First-principles data

AlCaC [R3̄m] | r2SCAN+rVV10 | formation energy from the elements -0.24 eV per atom
PbCu2O4 [P4/mnc] | r2SCAN+U | formation energy from the elements -0.72 eV per atom
Sn₃Al₂Ir₃Ru₃Ta₅Li₂ [C2] | r2SCAN | formation energy from the elements -0.56 eV per atom
Hf₄Sc₆RbCsN₁₂ [P2/m] | PBEsol | formation energy from the elements -1.73 eV per atom
Cs2UO4 [Pbam] | r2SCAN+rVV10 | formation energy from the elements -2.82 eV per atom [measured: Cs2UO4 (I4/mmm): formation enthalpy -1928.5 kJ/mol (powder, 298.15 K, from HF cycle, solution calorimetry)]
Al₂CuLiS₄ [I4̄] | r2SCANh | formation energy from the elements -1.26 eV per atom
8H-SiC | r2SCAN | formation energy from the elements -0.30 eV per atom [measured: SiC (β, cubic, F-43m): formation enthalpy -65.3 kJ/mol (298 K)]
LiMg4InS6 [C2/m] | HSE06 | formation energy from the elements -1.38 eV per atom